HSE06 gives a pair made of Mg replacing Hf and Si replacing Hf (MgHf–SiHf) in polar orthorhombic hafnium oxide (Pca21, orthorhombic) (charge -3, spin 1/2, about C1 symmetry, nucleus: O with 3 Hf at 2.07 to 2.14 Å, 2.72 Å from the atom with the most spin) (remark: the electron may be partly the host's own) a ¹⁷O A-tensor eigenvalue of smallest magnitude of -35.6 MHz, a ¹⁷O A-tensor eigenvalue of intermediate magnitude of -35.7 MHz, a largest-magnitude principal value of the ¹⁷O hyperfine tensor of -47.3 MHz and a core-polarisation term of the isotropic ¹⁷O HFCC of 2.35 MHz.
HSE06 gives Bi replacing Si (BiSi) in α-quartz silica (charge 0, spin 1/2, about C1 symmetry, nucleus: Si with 4 O at 1.60 to 1.62 Å, 4.27 Å from the atom with the most spin) (remark: the isotropic part lacks core polarization) a smallest-magnitude principal value of the ²⁹Si hyperfine tensor of -10.8 MHz, a ²⁹Si A-tensor principal component of second-largest magnitude of -10.9 MHz and a largest-magnitude principal value of the ²⁹Si hyperfine tensor of -15.0 MHz.
HSE06 gives a Fe substitutional (FeSi) in Si (silicon) (remark: this method missed its lab check) a maximum stable charge state of 1 e.
ωB97M-V//r2SCAN+rVV10 gives the ligand transfer F* + TiCl4 → Cl* + TiFCl3, which hands Cl to a top Hf atom (originally bonded to 6 F; already with 1 Cl in place of as many F) on HfF4(100) surface (surface unit cell of 1.52 nm²) (remark: not checked against measurements) an energy of the deepest minimum found relative to the separated reactants of -1.11 eV and a reaction energy from the most stable bound state found to the separated products of 1.37 eV.
HSE06 gives a pair made of Mg replacing Ga and Mg replacing Ga (MgGa–MgGa) in β-gallium oxide (C2/m, monoclinic) (charge 0, spin 1, on the Ga site with 4 O at a mean 1.84 Å and the Ga site with 6 O at a mean 2.00 Å, about C1 symmetry, nucleus: O with 2 Ga at 1.90 to 2.05 Å and 1 Mg at 1.99 Å, 3.17 Å from the atom with the most spin) an integrated p spin density inside the atomic PAW sphere of 0.581 electrons.
r2SCAN ΔSCF on r2SCAN+rVV10 geometries predicts that an O atom (bonded to C, and to Ti of the surface; accepting an H bond from O) of intact adsorbed acetylacetone (enol) on bare, unpassivated (101) surface of the anatase polymorph of TiO2 (adsorbed at a surface density of 0.86 × 10¹⁴ per cm²) (remark: not checked against measurements) has an O 1s binding energy shift relative to O bonded to C in gas-phase acetylacetone of 0.49 eV, an initial-state part of the O 1s shift (relative to O bonded to C in gaseous Hacac) of 1.87 eV and a ΔBE_fs(O 1s) relative to O bonded to C in gas-phase Hacac of -1.38 eV.
RPBE//rev-vdW-DF2 gives the elementary step Ir(CH2CCH2)(CO)3* → Ir(CO)3* + CH2CCH2* over Ir(111) in the presence of 6.2 preadsorbed CH3C species per nm² (1.61 nm² surface supercell) a transition-state energy relative to the separately adsorbed products of 1.09 eV.
optB88-vdW//rev-vdW-DF2 gives TiBr4 on H-covered, Si-terminated TiSi2(111) (C54 phase, H coverage 17.6 nm⁻²) (1.36 nm² surface supercell) (remark: the same calculation in rev-vdW-DF2 missed its lab check on clean surfaces; the surface itself rearranges; an adsorbed state may be short-lived; the layer has a lower arrangement that the search missed; the search may have missed a lower arrangement of the layer; may include a further rebuilding of the surface) an E_ads (negative if bound) of -0.64 eV.
r2SCAN predicts that V_OH defect (one H inside an O vacancy) in a-In-W-Zn-O with In:W:Zn = 3:1:2 (averaged across sites) (remark: a learned potential made the glass; not checked against measurements) has an energy of reaction per H for incorporation of H from H2 gas into the vacancy, q = 0 before and +1 after filling, EF at CBM (negative = exothermic) of -0.04 eV and an energy of reaction per H for incorporation of H from H2 gas into the vacancy, q = +2 before and +1 after filling, EF at CBM (negative = exothermic) of -0.57 eV.
RPBE on r2SCAN geometries predicts that Sc in solid solution in Ru2Al3 (I4/mmm, tetragonal) (element-rich limits at μi = μi(pure element) or where a vacancy formation energy reaches zero, other compounds neglected) (remark: the same calculation in r2SCAN missed its lab check; this route is in doubt) has an equilibrium activation energy for diffusion by the Ru vacancy mechanism, relative to its most stable site (Ru-rich limit) of 7.15 eV, a Q (V_Al mechanism, equilibrium, Ru-rich, from the most stable site) of 2.83 eV, a Q (V_Ru mechanism, equilibrium, Al-rich, from the most stable site) of 3.12 eV and an equilibrium activation energy for diffusion by the Al vacancy mechanism, relative to its most stable site (Al-rich limit) of 4.42 eV.
r2SCAN predicts that antipolar orthorhombic (Pbca) Hf0.5Zr0.5O2 with Si on 3.12% of the cation sites and uncompensated vacancies on 3.12% of the O sites (stress-free, one quasi-random Zr16Hf15SiO62 cell) (remark: not checked against measurements; an electronic state is unsure) has an energy referenced to the polar Pca21 structure of 1.3 meV per formula unit.
LAK on r2SCAN geometries gives an O atom (bonded to 1 In and 2 Ga; 2.78 Å from the defect) at an O vacancy (charge +2; the missing O was bonded to 1 In and 2 Ga; nearest metals Ga at 2.1 Å, In at 2.1 Å, Ga at 2.6 Å, Ga at 3.0 Å and In at 3.5 Å) in amorphous mixed oxide of indium, gallium and zinc in the atomic proportions 1:4:1 (remark: such values missed their lab check; a learned potential made the glass) a C_Q(¹⁷O) of 4.09 MHz.